Simulation summary

| formula | space group | case | functional | remark | result |
|---|---|---|---|---|---|
| rhombohedral calcium manganese zirconium oxide (CaMnZr₂O₆) | R3 | (101̄1) slab, on: cation | r2SCAN+U | with the H2O split | H₂O adsorption energy at a metal or metalloid cation site -2.20 eV |
| fergusonite LaNbO4 | C2/c | (010) surface | r²SCAN | - | H₂O adsorption energy at a metal or metalloid cation site -0.93 eV; NH₃ adsorption energy at a metal or metalloid cation site -0.90 eV; ΔΔE_ads(H₂O − NH₃) at a metal/metalloid ion site -0.03 eV |
| triclinic yttrium manganese tungsten oxide (YMnW₂O₈) | P1̄ | (010) slab | r2SCAN+U | - | H₂O adsorption energy at a metal or metalloid cation site -0.97 eV; CO adsorption energy at a metal or metalloid cation site -0.37 eV; ΔΔE_ads(CO − H₂O) at a metal/metalloid ion site 0.60 eV |
| monoclinic GeV₃O₉ (010) surface | Cc | - | r2SCAN+U | with the H2O split | H₂O adsorption energy at a metal or metalloid cation site -2.03 eV; ΔΔE_ads(CO − H₂O) at a metal/metalloid ion site 1.10 eV |
| triclinic Ga₂GeO₅ (010) surface | P1̄ | on: cation | r²SCAN | - | H₂O adsorption energy at a metal or metalloid cation site -1.10 eV; NH₃ adsorption energy at a metal or metalloid cation site -1.30 eV; ΔΔE_ads(H₂O − NH₃) at a metal/metalloid ion site 0.20 eV |
| hexagonal lutetium indium oxide (LuInO₃) | P6₃cm | (112̄0) slab | r²SCAN | with the H2O split | H₂O adsorption energy at a metal or metalloid cation site -1.83 eV; ΔΔE_ads(H₂O − NH₃) at a metal/metalloid ion site -0.76 eV |
| orthorhombic ErAlGeO₅ (201) surface | Pbam | - | r²SCAN | with the H2O split | H₂O adsorption energy at a metal or metalloid cation site -1.50 eV; ΔΔE_ads(H₂O − NH₃) at a metal/metalloid ion site -0.23 eV |
| Y6WO12 | R-3 | (0001) surface | r²SCAN | with the H2O split | H₂O adsorption energy at a metal or metalloid cation site -1.40 eV; ΔΔE_ads(H₂O − NH₃) at a metal/metalloid ion site -0.64 eV |
| Cs2O2 | Immm | (011) surface | r²SCAN | - | H₂O adsorption energy at a metal or metalloid cation site -0.98 eV; NH₃ adsorption energy at a metal or metalloid cation site -0.48 eV; ΔΔE_ads(H₂O − NH₃) at a metal/metalloid ion site -0.50 eV |
| trigonal barium metaantimonate (0001) surface | P3̄1m | - | r²SCAN | - | H₂O adsorption energy at a metal or metalloid cation site -1.03 eV; NH₃ adsorption energy at a metal or metalloid cation site -0.84 eV; ΔΔE_ads(H₂O − NH₃) at a metal/metalloid ion site -0.20 eV |
| double perovskite Ca₂NiWO₆ (010) surface | - | - | r²SCAN | with the H2O split | H₂O adsorption energy at a metal or metalloid cation site -1.70 eV; ΔΔE_ads(CO − H₂O) at a metal/metalloid ion site 1.09 eV |
| orthorhombic trimagnesium diborate (011) surface | Pnnm | - | r²SCAN | - | H₂O adsorption energy at a metal or metalloid cation site -0.97 eV; CO adsorption energy at a metal or metalloid cation site -0.32 eV; ΔΔE_ads(CO − H₂O) at a metal/metalloid ion site 0.66 eV |